Simulation summary

According to r2SCAN+U, BaCrF$_{4}$(101) [I4/mcm, No. 140] (top layer a half-occupied layer of Cr, then F) has an occupied surface-state energy referenced to the valence band top of 0.25 eV and a half the trace of the surface stress tensor (tensile positive) of -0.3 N/m. At the r2SCAN+rVV10 level, BBa$_{3}$PS$_{7}$(102) [Pnma, No. 62] (top layer 2 S, then Ba$_{2}$S$_{2}$) shows an occupied surface-state energy referenced to the valence band top of 1.08 eV, a depth of empty surface states below the conduction band minimum of 0.30 eV and a half the trace of the surface stress tensor (tensile positive) of -0.2 N/m. According to r2SCAN+rVV10, MnSe$_{4}$Y$_{2}$(110) [Fd$\bar{3}$m, No. 227] (top layer a half-occupied layer of YSe$_{2}$, then YMnSe$_{2}$) has an occupied surface-state energy referenced to the valence band top of 0.93 eV and a half the trace of the surface stress tensor (tensile positive) of 0.2 N/m. At the DFT-r2SCAN level, the (10-1) surface of Rb3NaTiO4 [P21/c] (ending in Na over Rb) shows an occupied surface-state energy referenced to the valence band top of 0.39 eV, a depth of empty surface states below the conduction band minimum of 0.70 eV and a half the trace of the surface stress tensor (tensile positive) of 0.5 N/m.